Computed values

C2Se2Ti3Zr (P3m1, no. 156), neutral selenium antisite on the titanium site (site 1 of 3), simulation box of 32 atoms / PBE0 / calculated HOMO-LUMO gap: 0.000 eV